Simulation summary

Q: What does PBEsol ΔSCF on r2SCAN geometries give for the complex formed by Si incorporated on the Ga sublattice and Si incorporated on the Ga sublattice in IGZO (space group P2/m) (Ga and Zn ordered in rows, charge +2, atom: O with 1 Si at 1.63 Å and 2 Zn at 2.00 Å, 1.6 Å from the defect) (remark: such values missed their lab check)?
A: The O 1s XPS chemical shift vs. the equivalent site in the defect-free crystal is 1.09 eV and the O 1s core-level binding energy shift relative to the average over O sites in the perfect crystal is 1.19 eV.